Computed values

[r2SCAN+rVV10] Pd_2 on β-Si₃N₄(101̄0) (4.5 NH₂ nm⁻² and 4.5 NH nm⁻²), most stable configuration found, no reaction with the surface (remark: this method missed its lab check): binding energy per atom relative to free atoms (positive = bound) = 2.13 eV